PBEsol predicts that PtNiCoSc₃ in #139 has an E_form of -0.70 eV atom⁻¹.
MS2 predicts that Zr₃MgP in #221 (remark: doubtful: it includes the strain energy of another functional's geometry) has an E_form of -0.36 eV atom⁻¹.
MS0 gives Ge2CN4 in Aea2 an E_form of 0.04 eV atom⁻¹.
r2SCAN-L predicts that HgAgCuGeS₃Te in #1 has an E_form of -0.25 eV atom⁻¹.
r2SCAN+SOC predicts that IrSrCsH₆ in #216 has an E_form of -0.53 eV atom⁻¹.
HSE06 predicts that GaInAs₂ in #156 has an E_form of -0.37 eV atom⁻¹.
r2SCAN predicts that Y3PtZn3Si2 in P-62m has an E_form of -0.84 eV atom⁻¹.
LDA gives Sc₂Si in #63 (remark: doubtful: it includes the strain energy of another functional's geometry) an E_form of -0.62 eV atom⁻¹.